Compound; Symmetry; Theory; Remark; Energy of mixing ΔE_mix (reference states: ZnGeN₂ and ZnSiN₂, both in space group Pna21) [meV/atom]
Zn2SiGeN4; Pc; PBE; doubtful: it includes the strain energy of another functional's geometry; 3.006